Calculated properties

At the r²SCAN with semicore states level, an O atom (bonded to 1 Ga and 3 Zn at 1.86 to 2.09 Å) in amorphous oxide of Ga and Zn in the atomic ratio 1:1 (defect-free, quenched sample 5) (remark: such values missed their lab check; a learned potential made the glass) shows a quadrupole coupling C_Q of ¹⁷O of 3.77 MHz.
According to r²SCAN, an O atom (neighbours Zn at 1.95 Å (which has 4 O), In at 2.08 Å (4 O), In at 2.19 Å (5 O), Zn at 2.29 Å (5 O); 2.65 Å from the defect) at an O vacancy holding one H (charge -1; as H on metal; the missing O was bonded to 3 In and 2 Zn; nearest metals In at 1.8 Å, Zn at 2.1 Å, In at 2.3 Å, In at 2.8 Å and Zn at 2.9 Å) in amorphous oxide of In and Zn in the atomic ratio 1:2 (remark: such values missed their lab check; a learned potential made the glass; it may ionize in a larger cell; metals trap two of the electrons, and in HSE06 such forms are almost never as stable as charge +1) has a quadrupole coupling C_Q of ¹⁷O of 4.58 MHz and a field-gradient asymmetry η of 0.14.
According to LAK on r²SCAN geometries, an O atom (bonded to 3 Ga; 3.39 Å from the defect) at interstitial H (charge +1; as a hydroxyl; nearest metals Ga at 2.4 Å, Ga at 2.5 Å, In at 3.0 Å, Ga at 3.2 Å and Ga at 3.3 Å) in amorphous oxide of In and Ga in the atomic ratio 1:2 (remark: such values missed their lab check; a learned potential made the glass; includes a lasting rearrangement of the glass) has a quadrupole coupling C_Q of ¹⁷O of 4.25 MHz.
According to LAK on r²SCAN geometries, an O atom (bonded to 1 In and 2 Ga; 3.62 Å from the defect) at an O vacancy (charge +2; the missing O was bonded to 2 Ga; nearest metals Ga at 2.7 Å, Ga at 2.7 Å, Ga at 2.9 Å, Ga at 2.9 Å and Ga at 3.4 Å) in amorphous oxide of In and Ga in the atomic ratio 1:5 (remark: such values missed their lab check; a learned potential made the glass; includes a lasting rearrangement of the glass) has a quadrupole coupling C_Q of ¹⁷O of 5.65 MHz.
According to HSE06 on r²SCAN geometries, an O atom (bonded to 3 In and 1 Zn; 3.68 Å from the defect) at an O vacancy holding one H (charge -1; as H on metal; the missing O was bonded to 3 In and 1 Zn; nearest metals In at 2.0 Å, In at 2.0 Å, Zn at 2.3 Å, In at 2.5 Å and In at 3.7 Å) in amorphous InGaZnO_x (In/Ga/Zn molar ratio 5/1/3) (remark: such values missed their lab check; a learned potential made the glass; it may ionize in a larger cell; metals trap two of the electrons, and in HSE06 such forms are almost never as stable as charge +1) has a quadrupole coupling C_Q of ¹⁷O of 1.68 MHz.
At the r²SCAN with semicore states level, an O atom (bonded to 1 Ga and 3 Zn at 1.88 to 2.10 Å) (the higher in coupling of 2 such) in amorphous InGaZnO_x (In/Ga/Zn molar ratio 1/3/6) (defect-free, quenched sample 8) (remark: such values missed their lab check; a learned potential made the glass) shows a quadrupole coupling C_Q of ¹⁷O of 2.38 MHz.
According to HSE06 on r²SCAN geometries, an O atom (bonded to 2 In and 2 Zn; 2.65 Å from the defect) at an O vacancy with one H 2.7 Å away (charge -1; as H on metal; the missing O was bonded to 1 In and 2 Zn; the metals nearest to the vacant site are Zn at 1.2 Å, Zn at 1.8 Å, In at 2.3 Å, Ga at 2.9 Å and Ga at 2.9 Å) in amorphous InGaZnO4 (remark: such values missed their lab check; a learned potential made the glass; metals trap two of the electrons, and in HSE06 such forms are almost never as stable as charge +1) has a quadrupole coupling C_Q of ¹⁷O of 3.70 MHz.
At the LAK on r²SCAN geometries level, an O atom (neighbours In at 2.10 Å (which has 6 O), In at 2.14 Å (5 O), In at 2.15 Å (6 O); 2.86 Å from the defect) at interstitial H (charge -1; as H on metal; nearest metals Zn at 1.6 Å, In at 1.9 Å, Zn at 2.2 Å, In at 3.2 Å and In at 3.2 Å) in amorphous oxide of In and Zn in the atomic ratio 1:1 (remark: such values missed their lab check; a learned potential made the glass; usually not the lowest form at this charge) shows a quadrupole coupling C_Q of ¹⁷O of 4.86 MHz and a field-gradient asymmetry η of 0.34.
According to HSE06 on r²SCAN geometries, an O atom (bonded to 1 In and 3 Zn; 3.81 Å from the defect) at an O vacancy holding two H (charge +2; as one H on metal and a hydroxyl; the missing O was bonded to 3 In and 1 Zn; nearest metals Zn at 1.7 Å, In at 2.0 Å, In at 2.6 Å, In at 3.0 Å and In at 3.6 Å) in amorphous oxide of In and Zn in the atomic ratio 1:3 (remark: such values missed their lab check; a learned potential made the glass; the sign means little, as η is near 1) has a quadrupole coupling C_Q of ¹⁷O of 1.68 MHz.
According to LAK on r²SCAN geometries, an O atom (bonded to 2 In and 1 Zn; 3.67 Å from the defect) at an O vacancy holding two H (charge +2; as one H on metal and a hydroxyl; the missing O was bonded to 1 In, 2 Ga and 1 Zn; nearest metals Ga at 1.8 Å, Ga at 2.3 Å, In at 2.4 Å, Zn at 2.8 Å and Ga at 3.4 Å) in amorphous InGaZnO_x (In/Ga/Zn molar ratio 2/3/1) (remark: such values missed their lab check; a learned potential made the glass) has a quadrupole coupling C_Q of ¹⁷O of 6.65 MHz.
At the LAK on r²SCAN geometries level, an O atom (bonded to 2 Ga and 1 Zn at 1.82 to 2.04 Å) in amorphous InGaZnO_x (In/Ga/Zn molar ratio 1/3/2) (defect-free, quenched sample 8) (remark: such values missed their lab check; a learned potential made the glass) shows a quadrupole coupling C_Q of ¹⁷O of 5.26 MHz.
At the r²SCAN level, an O atom (bonded to 3 Ga; 3.69 Å from the defect) at interstitial H (charge +1; as a hydroxyl; nearest metals Ga at 2.3 Å, Ga at 2.4 Å, Ga at 2.4 Å, Ga at 2.5 Å and Ga at 2.9 Å) in amorphous Ga2O3 (remark: such values missed their lab check; a learned potential made the glass) shows a quadrupole coupling C_Q of ¹⁷O of 5.73 MHz and a field-gradient asymmetry η of 0.60.
At the HSE06 on r²SCAN geometries level, an O atom (bonded to 3 In; to 3 In and 1 Zn without the defect; 3.21 Å from the defect) at an O vacancy (charge 0; the missing O was bonded to 1 In and 3 Zn; nearest metals Zn at 1.6 Å, Zn at 2.1 Å, Zn at 2.3 Å, In at 2.6 Å and Zn at 3.3 Å) in amorphous oxide of In and Zn in the atomic ratio 1:5 (remark: such values missed their lab check; a learned potential made the glass; the sign means little, as η is near 1) shows a quadrupole coupling C_Q of ¹⁷O of 4.33 MHz.
According to LAK on r²SCAN geometries, an O atom (bonded to 2 In and 2 Zn at 2.01 to 2.10 Å) in amorphous In-Zn oxide (In:Zn = 2:1) (defect-free, quenched sample 5) (remark: such values missed their lab check; a learned potential made the glass) has a quadrupole coupling C_Q of ¹⁷O of 2.14 MHz.
According to HSE06 on r²SCAN geometries, an O atom (bonded to 2 In and 2 Ga; 3.11 Å from the defect) at an O vacancy holding one H (charge -1; as H on metal; the missing O was bonded to 1 In, 1 Ga and 1 Zn; nearest metals In at 1.7 Å, Ga at 1.8 Å, Ga at 2.7 Å, Ga at 3.1 Å and In at 3.7 Å) in amorphous InGaZnO_x (In/Ga/Zn molar ratio 3/2/1) (remark: such values missed their lab check; a learned potential made the glass; metals trap two of the electrons, and in HSE06 such forms are almost never as stable as charge +1; includes a lasting rearrangement of the glass) has a quadrupole coupling C_Q of ¹⁷O of -2.29 MHz.
At the HSE06 on r²SCAN geometries level, an O atom (bonded to 3 In and 1 Zn; 3.49 Å from the defect) at interstitial H (charge +1; as a hydroxyl; nearest metals Zn at 2.5 Å, In at 2.8 Å, In at 2.9 Å, In at 2.9 Å and In at 3.0 Å) in amorphous InGaZnO_x (In/Ga/Zn molar ratio 10/1/1) (remark: such values missed their lab check; a learned potential made the glass) shows a quadrupole coupling C_Q of ¹⁷O of 3.39 MHz.
At the r²SCAN level, an O atom (bonded to 1 In and 3 Zn; 3.51 Å from the defect) at an O vacancy holding one H (charge +1; as H on metal; the missing O was bonded to 1 In, 1 Ga and 1 Zn; nearest metals Ga at 1.8 Å, Zn at 2.3 Å, In at 2.6 Å, Ga at 3.2 Å and Zn at 3.3 Å) in amorphous In-Ga-Zn oxide (In:Ga:Zn = 1:2:1) (remark: such values missed their lab check; a learned potential made the glass) shows a quadrupole coupling C_Q of ¹⁷O of 3.36 MHz and a field-gradient asymmetry η of 0.56.
At the r²SCAN level, an O atom (of a hydroxyl; neighbours Zn at 1.94 Å (which has 4 O), Zn at 2.04 Å (4 O), Zn at 2.14 Å (4 O); H at 0.971 Å; 0.97 Å from the defect) at an O vacancy holding two H (charge +2; as one H on metal and a hydroxyl; the missing O was bonded to 1 Ga and 3 Zn; nearest metals Ga at 1.7 Å, Zn at 2.1 Å, Zn at 2.3 Å, Zn at 2.9 Å and Ga at 3.4 Å) in amorphous oxide of Ga and Zn in the atomic ratio 1:2 (remark: such values missed their lab check; a learned potential made the glass) shows a quadrupole coupling C_Q of ¹⁷O of -6.08 MHz and a field-gradient asymmetry η of 0.38.
According to LAK on r²SCAN geometries, an O atom (bonded to 4 Zn; 2.55 Å from the defect) at an O vacancy with one H 2.6 Å away (charge -1; as H on metal; the missing O was bonded to 1 Ga and 2 Zn; the metals nearest to the vacant site are Zn at 1.4 Å, Zn at 1.5 Å, Zn at 1.8 Å, Ga at 2.5 Å and Zn at 2.9 Å) in amorphous oxide of Ga and Zn in the atomic ratio 1:5 (remark: such values missed their lab check; a learned potential made the glass; it may ionize in a larger cell; metals trap two of the electrons, and in HSE06 such forms are almost never as stable as charge +1) has a quadrupole coupling C_Q of ¹⁷O of -2.39 MHz.
At the HSE06 on r²SCAN geometries level, an O atom (bonded to 3 In and 1 Zn; 3.70 Å from the defect) at an O vacancy (charge +2; the missing O was bonded to 2 In and 2 Zn; nearest metals Zn at 2.3 Å, In at 2.4 Å, In at 2.4 Å, Zn at 2.7 Å and In at 3.8 Å) in amorphous In-Zn oxide (In:Zn = 5:1) (remark: such values missed their lab check; a learned potential made the glass; the sign means little, as η is near 1) shows a quadrupole coupling C_Q of ¹⁷O of -3.25 MHz.
At the LAK on r²SCAN geometries level, an O atom (bonded to 2 In, 1 Ga and 1 Zn; 2.91 Å from the defect) at an O vacancy with one H 2.2 Å away (charge -1; as H on metal; the missing O was bonded to 1 In and 2 Ga; the metals nearest to the vacant site are Ga at 1.0 Å, Ga at 1.8 Å, In at 2.7 Å, In at 3.0 Å and Zn at 3.4 Å) in amorphous InGaZnO_x (In/Ga/Zn molar ratio 2/1/1) (remark: such values missed their lab check; a learned potential made the glass; metals trap two of the electrons, and in HSE06 such forms are almost never as stable as charge +1; the sign means little, as η is near 1) shows a quadrupole coupling C_Q of ¹⁷O of -1.63 MHz.
At the LAK on r²SCAN geometries level, an O atom (bonded to 2 In and 1 Zn; to 3 In and 1 Zn without the defect; 2.73 Å from the defect) at an O vacancy with one H 4.4 Å away (charge -1; as H on metal; the missing O was bonded to 3 In; the metals nearest to the vacant site are In at 1.5 Å, In at 2.2 Å, Ga at 2.5 Å, In at 2.7 Å and In at 3.5 Å) in amorphous InGaZnO_x (In/Ga/Zn molar ratio 3/1/2) (remark: such values missed their lab check; a learned potential made the glass; it may ionize in a larger cell; metals trap two of the electrons, and in HSE06 such forms are almost never as stable as charge +1; includes a lasting rearrangement of the glass) shows a quadrupole coupling C_Q of ¹⁷O of 1.37 MHz.
At the LAK on r²SCAN geometries level, an O atom (bonded to 4 Zn at 1.95 to 2.04 Å) in amorphous InGaZnO_x (In/Ga/Zn molar ratio 2/1/3) (defect-free, quenched sample 4) (remark: such values missed their lab check; a learned potential made the glass) shows a quadrupole coupling C_Q of ¹⁷O of 2.65 MHz.
According to r²SCAN, an O atom (bonded to 2 Ga and 1 Zn; 3.57 Å from the defect) at an O vacancy (charge +2; the missing O was bonded to 3 Ga; nearest metals Ga at 2.2 Å, Ga at 2.5 Å, Ga at 2.6 Å, Ga at 3.1 Å and Zn at 3.1 Å) in amorphous oxide of Ga and Zn in the atomic ratio 5:1 (remark: such values missed their lab check; a learned potential made the glass) has a quadrupole coupling C_Q of ¹⁷O of 4.97 MHz and a field-gradient asymmetry η of 0.60.
At the LAK on r²SCAN geometries level, an O atom (bonded to 2 Ga and 2 Zn; 2.62 Å from the defect) at an O vacancy (charge +2; the missing O was bonded to 3 Ga and 1 Zn; nearest metals Ga at 2.4 Å, Ga at 2.4 Å, Ga at 2.5 Å, Zn at 2.7 Å and Zn at 3.0 Å) in amorphous oxide of Ga and Zn in the atomic ratio 2:1 (remark: such values missed their lab check; a learned potential made the glass; includes a lasting rearrangement of the glass) shows a quadrupole coupling C_Q of ¹⁷O of 4.53 MHz.
According to LAK on r²SCAN geometries, an O atom (bonded to 2 In and 1 Ga; 3.56 Å from the defect) at an O vacancy (charge +2; the missing O was bonded to 4 In; nearest metals In at 2.1 Å, In at 2.2 Å, In at 2.2 Å, In at 2.2 Å and Ga at 3.4 Å) in amorphous oxide of In and Ga in the atomic ratio 1:1 (remark: such values missed their lab check; a learned potential made the glass) has a quadrupole coupling C_Q of ¹⁷O of 5.81 MHz.
According to LAK on r²SCAN geometries, an O atom (bonded to 3 In at 2.12 to 2.18 Å) in amorphous In-Ga oxide (In:Ga = 2:1) (defect-free, quenched sample 8) (remark: such values missed their lab check; a learned potential made the glass; the sign means little, as η is near 1) has a quadrupole coupling C_Q of ¹⁷O of -4.56 MHz.
At the HSE06 on r²SCAN geometries level, an O atom (bonded to 2 In and 1 Ga; 2.80 Å from the defect) at interstitial H (charge +1; as a hydroxyl; nearest metals Ga at 2.4 Å, Ga at 2.4 Å, Ga at 2.7 Å, In at 3.1 Å and Ga at 3.1 Å) in amorphous InGaZnO_x (In/Ga/Zn molar ratio 1/4/1) (remark: such values missed their lab check; a learned potential made the glass) shows a quadrupole coupling C_Q of ¹⁷O of 5.35 MHz.
According to r²SCAN with semicore states, an O atom (bonded to 3 In and 1 Zn at 1.97 to 2.23 Å) in amorphous InGaZnO_x (In/Ga/Zn molar ratio 2/1/2) (defect-free, quenched sample 6) (remark: such values missed their lab check; a learned potential made the glass; the sign means little, as η is near 1) has a quadrupole coupling C_Q of ¹⁷O of -1.83 MHz.
According to LAK on r²SCAN geometries, an O atom (bonded to 4 In; 3.88 Å from the defect) at an O vacancy holding two H (charge 0; as two H on metals; the missing O was bonded to 3 In; nearest metals In at 2.1 Å, In at 2.2 Å, In at 2.2 Å, In at 3.0 Å and In at 3.4 Å) in amorphous InGaZnO_x (In/Ga/Zn molar ratio 4/1/1) (remark: such values missed their lab check; a learned potential made the glass) has a quadrupole coupling C_Q of ¹⁷O of 2.20 MHz.
According to LAK on r²SCAN geometries, an O atom (bonded to 1 In and 3 Zn; 2.86 Å from the defect) at interstitial H (charge -1; as H on metal; nearest metals Zn at 1.7 Å, In at 1.9 Å, Zn at 2.2 Å, Zn at 3.3 Å and In at 3.5 Å) in amorphous InGaZnO_x (In/Ga/Zn molar ratio 5/1/6) (remark: such values missed their lab check; a learned potential made the glass; usually not the lowest form at this charge) has a quadrupole coupling C_Q of ¹⁷O of -1.78 MHz.
According to HSE06 on r²SCAN geometries, an O atom (bonded to 2 In and 1 Ga; 3.97 Å from the defect) at interstitial H (charge +1; as a hydroxyl; nearest metals Zn at 2.3 Å, Zn at 2.4 Å, Ga at 2.8 Å, Zn at 3.1 Å and Ga at 3.2 Å) in amorphous InGaZnO_x (In/Ga/Zn molar ratio 1/1/2) (remark: such values missed their lab check; a learned potential made the glass) has a quadrupole coupling C_Q of ¹⁷O of 5.41 MHz.